First-principles data

the product complex of the gas-phase protolysis HfH2(CH3O)2 + H2 → HfH3(CH3O) + CH3OH, singlet | PBE0-D3(BJ)//ωB97X-D3(BJ) (remark: not checked against measurements) | H_rel (298 K, separated reactants as zero) 108.5 kJ/mol
entrance complex for the Al(C2H4)(C2H5)2 + HF abstraction channel of the gas-phase F + Al(C2H5)3 reaction, doublet | PW6B95-D3(BJ)//ωB97X-D3(BJ) (remark: not checked against measurements) | H_rel (298 K, separated reactants as zero) -396.1 kJ/mol
product-side complex on the gas-phase ligand-exchange pathway from Ga(C2H5)3 + Ga(CH3)3 to Ga(C2H5)2(CH3) + Ga(C2H5)(CH3)2, singlet | PW6B95-D3(BJ)//ωB97X-D3(BJ) (remark: not checked against measurements) | H_rel (298 K, separated reactants as zero) -36.4 kJ/mol
the reactant complex of the gas-phase protolysis Ga(C2H5)3 + PH3 → Ga(C2H5)2(PH2) + C2H6, singlet | PW6B95-D3(BJ)//ωB97X-D3(BJ) (remark: not checked against measurements) | H_rel (298 K, separated reactants as zero) -33.5 kJ/mol
pre-reaction complex of the gas-phase ligand exchange Ru(CH3)2Cl2 + Al(CH3)3 → Ru(CH3)3Cl + Al(CH3)2Cl, triplet | PBE0-D3(BJ)//ωB97X-D3(BJ) (remark: not checked against measurements) | H_rel (298 K, separated reactants as zero) -72.4 kJ/mol
the reactant complex of the gas-phase ligand exchange MoO2(CH3)Cl + Al(CH3)3 → MoO2(CH3)2 + Al(CH3)2Cl, singlet | r2SCAN-D4//ωB97X-D3(BJ) (remark: not checked against measurements) | H_rel (298 K, separated reactants as zero) -80.3 kJ/mol
prereaction complex for gas-phase formation of Ta(CH3O)3(NH2)2 and CH3OH from Ta(CH3O)4(NH2) and NH3 by protonolysis, singlet | PBE0-D3(BJ)//ωB97X-D3(BJ) (remark: not checked against measurements) | H_rel (298 K, separated reactants as zero) -48.8 kJ/mol
reactant complex of the gas-phase reaction Mo(MeCp)(CO)(NO) + Si(OH)(OSiH3)3 → MoH(OSi(OSiH3)3)(MeCp)(CO)(NO), singlet; second reactant: a molecular model of a lone silanol; surface modeled: silica | PBE0-D3(BJ)//ωB97X-D3(BJ) (remark: not checked against measurements) | H_rel (298 K, separated reactants as zero) -176.8 kJ/mol
product complex of the gas-phase ligand exchange Ni(Me-amd)2 + AlH3 → NiH(Me-amd) + AlH2(Me-amd), singlet; Me-amd: N,N'-dimethylacetamidinate | PW6B95-D3(BJ)//ωB97X-D3(BJ) (remark: not checked against measurements; spin-contaminated) | H_rel (298 K, separated reactants as zero) -223.9 kJ/mol
product-side complex on the gas-phase ligand-exchange pathway from Ti(CH3)2Cl2 + Al(CH3)3 to Ti(CH3)3Cl + Al(CH3)2Cl, singlet | PW6B95-D3(BJ)//ωB97X-D3(BJ) (remark: not checked against measurements) | H_rel (298 K, separated reactants as zero) -57.1 kJ/mol
the product complex of the gas-phase protolysis Hf(N(CH3)2)4 + (CH3)2NNH2 → Hf(CH3N(CH3)NH)(N(CH3)2)3 + HN(CH3)2, singlet | r2SCAN-D4//ωB97X-D3(BJ) (remark: not checked against measurements) | H_rel (298 K, separated reactants as zero) -81.9 kJ/mol
reactant complex of the gas-phase ligand exchange Ti(N(CH3)2)3Cp + AlCl3 → Ti(N(CH3)2)3Cl + AlCpCl2, singlet | ωB97M-V//ωB97X-D3(BJ) (remark: not checked against measurements) | H_rel (298 K, separated reactants as zero) -181.8 kJ/mol
the reactant complex of the gas-phase ligand exchange In(CH3)3 + Si(CH3)3(N(CH3)2) → In(N(CH3)2)(CH3)2 + Si(CH3)4, singlet | PBE0-D3(BJ)//ωB97X-D3(BJ) (remark: not checked against measurements) | H_rel (298 K, separated reactants as zero) -62.9 kJ/mol
product-side complex on the gas-phase ligand-exchange pathway from WH2(O)F2 + AlH3 to WH3(O)F + AlH2F, singlet | r2SCAN-D4//ωB97X-D3(BJ) (ωB97X-V for some structures) (remark: not checked against measurements) | H_rel (298 K, separated reactants as zero) -235.3 kJ/mol
product complex of the gas-phase silylation Ni(Me-amd)2 + Si2H6 → Ni(Me-amd)(SiH3) + SiH3N(C(CH3)(NCH3))(CH3), singlet; Me-amd: N,N'-dimethylacetamidinate | r2SCAN-D4//ωB97X-D3(BJ) (remark: not checked against measurements) | H_rel (298 K, separated reactants as zero) -95.5 kJ/mol
reactant complex for gas-phase oxidative addition of SiHCl3 to RhCl3 to give RhH(SiCl3)Cl3, singlet | PBE0-D3(BJ)//ωB97X-D3(BJ) (remark: not checked against measurements; a ground state's spin is unsure) | H_rel (298 K, separated reactants as zero) -55.8 kJ/mol
intermediate minimum on the potential energy surface for the gas-phase ligand exchange ReF6 + AlH(CH3)2 → ReHF5 + Al(CH3)2F, doublet, with both the old and the new bonds | PBE0-D3(BJ)//ωB97X-D3(BJ) (remark: not checked against measurements; strong spin-orbit coupling is left out) | H_rel (298 K, separated reactants as zero) -135.7 kJ/mol
product complex of the gas-phase reaction Al(CH3CH(CH3)O)(CH3)2 + Si(NH2)(OSiH3)3 → Al(CH3CH(CH3)O)(CH3)(NH2) + Si(CH3)(OSiH3)3, singlet; second reactant: a molecular model of an amino group on oxide; surface modeled: silicon oxynitride | PBE0-D3(BJ)//ωB97X-D3(BJ) (remark: not checked against measurements) | H_rel (298 K, separated reactants as zero) -128.0 kJ/mol
the reactant complex of the gas-phase abstraction RuF5 + GeH3 → RuF4 + GeH3F, quintet | PW6B95-D3(BJ)//ωB97X-D3(BJ) (remark: not checked against measurements) | H_rel (298 K, separated reactants as zero) -76.1 kJ/mol
product complex of the gas-phase ligand exchange Cu(iPr-amd) + SiH2Cl2 → CuH + SiHCl2N(C(CH3)(NCH(CH3)2))(CH(CH3)2), singlet; iPr-amd: N,N'-diisopropylacetamidinate | PBE0-D3(BJ)//ωB97X-D3(BJ) (remark: not checked against measurements) | H_rel (298 K, separated reactants as zero) -131.1 kJ/mol
prereaction complex for gas-phase formation of Pt(CH3O)2(CO)2 and CH4 from Pt(CH3O)(CH3)(CO)2 and CH3OH by protonolysis, singlet | PBE0-D3(BJ)//ωB97X-D3(BJ) (remark: not checked against measurements) | H_rel (298 K, separated reactants as zero) -34.6 kJ/mol
reactant complex of the gas-phase abstraction Co(Me-amd)2 + CH3 → Co(CH3NC(CH2)NCH3)(Me-amd) + CH4, quintet; Me-amd: N,N'-dimethylacetamidinate | ωB97M-V//ωB97X-D3(BJ) (remark: not checked against measurements) | H_rel (298 K, separated reactants as zero) -8.1 kJ/mol
post-reaction complex of the silylation ZrF4 + SiHCl3 → Zr(SiCl3)F3 + HF in the gas phase, singlet | PBE0-D3(BJ)//ωB97X-D3(BJ) (remark: not checked against measurements) | H_rel (298 K, separated reactants as zero) 142.3 kJ/mol
the reactant complex of the gas-phase ligand exchange Mo((CH3)3CN)2Cl2 + Al(CH3)3 → Mo((CH3)3CN)2(CH3)Cl + Al(CH3)2Cl, singlet | r2SCAN-D4//ωB97X-D3(BJ) (remark: not checked against measurements) | H_rel (298 K, separated reactants as zero) -81.7 kJ/mol